Cu9Ta16O48 [No. 69] was studied in r²SCAN, where its states at Fermi level with spin-orbit coupling equals 0.20 per eV per atom and its cohesive energy with spin-orbit coupling equals 6.53 eV/atom.